Calculated properties

rVV10 run on orthorhombic ZnPbS2 (space group Pmn21, orthorhombic), pressure: 2 GPa finished: volume = 24.4 Å³/atom